Y2Sc3Se6 (No. 12) by DFT (r2SCAN) -> average interband contribution to Im(ε) in the 800–2500 nm range 8.6
AgGaIBr3 (No. 1) by r2SCAN+SOC -> r²SCAN energy gap with spin-orbit interaction 2.91 eV
MnIr4Ga3 (No. 139) by DFT (r2SCAN) -> magnetization 0.48 T, DOS spin polarization at EF 40 %
LaCuGeF (P4/nmm) by DFT (r2SCAN) -> magnitude of CQ(Cu) 1.50 MHz, Cu NQR frequency ν_NQR (highest line) 0.752 MHz, EFG tensor eigenvalue Vzz for Ge 4.10 ×10²¹ V/m², electric field gradient asymmetry η at the germanium nucleus 0.00, magnitude of CQ(Ge) 19.4 MHz, Ge NQR frequency ν_NQR (highest line) 3.24 MHz